DFT results

Sc_Al-Hf_Al in w-aluminium nitride (charge -1, spin 1, about Cs symmetry) was studied in HSE06, where its net spin magnetization summed over all Al sites equals 0.33 electrons, its net spin magnetization summed over all Hf sites equals 0.66 electrons, its net spin magnetization summed over all N sites equals 0.45 electrons and its net spin magnetization summed over all Sc sites equals 0.55 electrons.